Simulation summary

Compound  Space group  Case  Theory  Remark  Result
NbZrTa2Ge2 (niobium zirconium tantalum germanide)  I4mm, no. 107  -  DFT-r2SCAN  -  density of states N(E) averaged over approximately E_F ± 0.2 eV 0.328 states/eV per atom
Ag2CuCoCa4N2  I4/mmm, no. 139  -  r2SCAN+rVV10  -  density of states N(E) averaged over approximately E_F ± 0.2 eV 0.399 states/eV per atom; DOS spin polarization near E_F -21.72 %; maximum site-projected spin moment 1.597 μB
ZrSe (zirconium selenide)  P63/mmc, no. 194  -  OFR2  -  density of states N(E) averaged over approximately E_F ± 0.2 eV 0.383 states/eV per atom; polarization-averaged intraband plasma energy 3.267 eV; free-carrier plasma energy in the ab plane 3.223 eV; bare c-axis plasma frequency ω_p,c 3.354 eV; direction-averaged resistivity scaling figure of merit (ρ_0λ) 24.69 10⁻¹⁶ Ω m²; ab-plane ρ × λ 25.71 10⁻¹⁶ Ω m²
intermetallic Pt2CuIn  I4/mmm, no. 139  -  HISS+SOC  -  density of states N(E) averaged over approximately E_F ± 0.2 eV 0.216 states/eV per atom; ⟨v_F⟩ 12.00 10⁵ m/s
NbV3C4 (niobium vanadium carbide)  Pmm2, no. 25  -  r2SCAN+rVV10  -  density of states N(E) averaged over approximately E_F ± 0.2 eV 0.614 states/eV per atom
intermetallic Hf2Pt2ZnHg  C2/m, no. 12  (001) biaxial strain, ε = +1.6%  DFT (LDA)  -  density of states N(E) averaged over approximately E_F ± 0.2 eV 0.357 states/eV per atom; elastic strain energy 8.853 meV/atom; mean in-plane normal stress in the tension-positive convention 5.033 GPa
intermetallic Ta2Au  P4/nmm, no. 129  -  DFT-r2SCAN  -  density of states N(E) averaged over approximately E_F ± 0.2 eV 0.643 states/eV per atom
strontium disilicide  P63mc, no. 186  constrained to the BaSi2 lattice  SOGGA  -  density of states N(E) averaged over approximately E_F ± 0.2 eV 0.166 states/eV per atom
HfTiNi2W2  Imm2  -  DFT-PBEsol  -  density of states N(E) averaged over approximately E_F ± 0.2 eV 1.247 states/eV per atom
Y2Co3Al  R-3m  -  DFT-r2SCAN  -  density of states N(E) averaged over approximately E_F ± 0.2 eV 0.897 states/eV per atom
intermetallic MgAgCu2  P4/mmm, no. 123  -  WC  -  density of states N(E) averaged over approximately E_F ± 0.2 eV 0.305 states/eV per atom; ⟨v_F⟩ 10.56 10⁵ m/s
intermetallic TiNbRu4Al2  Pmm2, no. 25  -  DFT-r2SCAN  -  density of states N(E) averaged over approximately E_F ± 0.2 eV 0.664 states/eV per atom
TaNi5  F-43m  +2.4% uniaxial strain along [111]  HSEsol  -  density of states N(E) averaged over approximately E_F ± 0.2 eV 0.436 states/eV per atom; elastic strain energy 4.858 meV/atom; axial stress under uniaxial loading (tensile positive) 6.627 GPa
beta-zirconium monosilicide  Cmcm, no. 63  -  DFT-HSE06  -  density of states N(E) averaged over approximately E_F ± 0.2 eV 0.212 states/eV per atom
Ge2Si3C3  P3m1, no. 156  -  DFT-r2SCAN  -  density of states N(E) averaged over approximately E_F ± 0.2 eV 0.206 states/eV per atom
intermetallic MnAu2Ga  Fm-3m, no. 225  -  HSEsol  -  density of states N(E) averaged over approximately E_F ± 0.2 eV 0.282 states/eV per atom; DOS spin polarization near E_F -20.58 %; maximum site-projected spin moment 4.425 μB
intermetallic TiV3  P4/mmm, no. 123  -  vdW-DF3-opt1  -  density of states N(E) averaged over approximately E_F ± 0.2 eV 1.980 states/eV per atom; ⟨v_F⟩ 3.137 10⁵ m/s; modulus of rigidity (Hill average) 26.28 GPa; Young's modulus (Voigt–Reuss–Hill average) 74.98 GPa; elastic stiffness constant C11 205.7 GPa; elastic stiffness constant C12 164.3 GPa
Ni4TeS3  Pm, no. 6  -0.75% uniaxial strain parallel to [100]  optB88-vdW  -  density of states N(E) averaged over approximately E_F ± 0.2 eV 0.729 states/eV per atom
In2BAlSb4  Pm, no. 6  -  DFT-r2SCAN  -  density of states N(E) averaged over approximately E_F ± 0.2 eV 0.064 states/eV per atom
intermetallic CaMg2Cd2  I4/mmm, no. 139  constrained to the CaMg2Zn2 lattice  LAK  -  density of states N(E) averaged over approximately E_F ± 0.2 eV 0.474 states/eV per atom
L21 Ru2VSi  -  at p = 10 GPa  r2SCAN-L  not the ground state  density of states N(E) averaged over approximately E_F ± 0.2 eV 0.600 states/eV per atom; ⟨v_F⟩ 2.033 10⁵ m/s; DOS spin polarization near E_F 93.87 %; maximum site-projected spin moment 0.949 μB
intermetallic Mg4IrCu  I422, no. 97  at p = 2.5 GPa  AM05  -  density of states N(E) averaged over approximately E_F ± 0.2 eV 0.228 states/eV per atom
ZnMoN2 (zinc molybdenum nitride)  P63mc, no. 186  -  DFT (LDA)  -  density of states N(E) averaged over approximately E_F ± 0.2 eV 0.034 states/eV per atom
TiSnO  P3m1  -  vdW-DF3-opt2  -  density of states N(E) averaged over approximately E_F ± 0.2 eV 0.487 states/eV per atom; ⟨v_F⟩ 3.965 10⁵ m/s
Rh3In  P63/mmc  -  mBEEF  -  density of states N(E) averaged over approximately E_F ± 0.2 eV 0.696 states/eV per atom
ScTi2N2 (scandium titanium nitride)  Immm, no. 71  -  DFT-PBEsol  -  density of states N(E) averaged over approximately E_F ± 0.2 eV 0.533 states/eV per atom; modulus of rigidity (Hill average) 132.1 GPa; Young's modulus (Voigt–Reuss–Hill average) 319.0 GPa; polarization-averaged intraband plasma energy 4.020 eV; direction-averaged resistivity scaling figure of merit (ρ_0λ) 12.12 10⁻¹⁶ Ω m²; Poisson's ratio from the Hill-averaged bulk and shear moduli 0.207
WSeTe  C2/m, no. 12  (100) biaxial strain, ε = -2%  HSE06+D3(BJ)  -  density of states N(E) averaged over approximately E_F ± 0.2 eV 0.185 states/eV per atom; elastic strain energy 11.91 meV/atom; mean in-plane normal stress in the tension-positive convention -4.588 GPa
intermetallic MgAgInAl  Cm, no. 8  constrained to the MgAgInGa lattice  OFR2  -  density of states N(E) averaged over approximately E_F ± 0.2 eV 0.267 states/eV per atom; ⟨v_F⟩ 10.02 10⁵ m/s
Sn3Se4TeS  Cm, no. 8  constrained to the Pt3Se4TeS lattice  r2SCAN+rVV10  -  density of states N(E) averaged over approximately E_F ± 0.2 eV 0.163 states/eV per atom
C15 ZrCo2  Fd-3m  +1.6% uniaxial strain along [001], other dimensions held  DFT (LDA)  -  density of states N(E) averaged over approximately E_F ± 0.2 eV 1.203 states/eV per atom; elastic strain energy 3.306 meV/atom; axial stress under uniaxial loading (tensile positive) 5.038 GPa
HfNb2TaN4  P3m1  -  WC  -  density of states N(E) averaged over approximately E_F ± 0.2 eV 0.188 states/eV per atom
InGa2B2Bi5  R3m, no. 160  constrained to the InGa2B2Sb5 lattice  HSE12s  -  density of states N(E) averaged over approximately E_F ± 0.2 eV 0.114 states/eV per atom